DFT results

| formula | symmetry | system | theory | remark | result |
|---|---|---|---|---|---|
| Nb$_{3}$Mo$_{5}$ | P4/mmm | in the unit cell of Ta$_{5}$Nb$_{3}$ | r2SCAN meta-GGA | - | resistivity at 300 K 7 μΩ cm |
| Ga$_{2}$AlP$_{2}$Sb | Cm | - | TASK | doubtful | hole mass (harmonic mean over directions) 0.292 m_e |
| Tl2AsBi | I-42d | - | PET-MAD-S 1.6 (machine-learned potential) | - | volume 35 Å³/atom |
| YP2 | P6/mmm | - | DFT-LDA | without LO-TO splitting | highest zone-center phonon 215 cm-1 |
| Be$_{3}$Cd$_{3}$Se$_{5}$Te | P3m1 | - | HSE06 hybrid DFT | - | computed band gap 2.0 eV |
| NaSrAlH6 | F-43m | +4.5% shear strain between [001] and [110] | r²SCAN+D4 | without LO-TO splitting | highest zone-center phonon 1591 cm-1 |
| V$_{3}$Ti$_{3}$C$_{4}$Si$_{2}$ | P3m1 | - | HSE06 hybrid DFT | doubtful: it includes the strain energy of another functional's geometry | formation energy -0.8 eV/atom |
| AlInNa$_{2}$Se$_{2}$S$_{2}$ | C2 | - | PET-OMAD-S (machine-learned potential) | - | volume 26 Å³/atom |
| Sn$_{2}$ReHfS$_{8}$ | C2/m | - | GGA-PBEsol | - | lowest optical phonon at the zone centre (negative if imaginary) 17.93 cm⁻¹ |
| Sn$_{4}$PbSeTe$_{4}$ | I4mm | - | PET-OMAD-S (machine-learned potential) | - | volume 31 Å³/atom |
| LaGeNO2 | Imma | - | GGA-PBEsol | - | volume 11 Å³/atom |
| Hg$_{4}$Se$_{3}$Te | Pmm2 | - | GGA-PBEsol | - | shear modulus (Hill average) 13.96 GPa; Young's modulus (Hill average) 38.22 GPa; Poisson's ratio (Hill average) 0.369; longitudinal speed of sound in a polycrystal 2.895 km/s; transverse speed of sound in a polycrystal 1.319 km/s; elastic Debye temperature 142.2 K |